[transition-state theory on HSE06-D3(BJ)//r²SCAN+rVV10] amorphous InGaZnO4 with 6.9 OH/nm², reaction SiMe3(NMe2) → SiMe3* + NMe2* (SiMe3(NMe2) = (dimethylamino)trimethylsilane), 1.16 nm² cell, gas at 10 Pa (remark: r2SCAN+rVV10 missed its lab check on sticking probabilities; a lower path may exist; one patch of a glass that a learned potential made; the slab has a lower form; with estimated vibrations): log10 of the rate constant from the adsorbed state in s⁻¹ at 250 °C = 1.9